DFT results

Within PBEsol+SOC, SrIrGe2 (space group R-3m) is found to have a density of states within about 0.2 eV of the Fermi level of 0.595 states/eV per atom.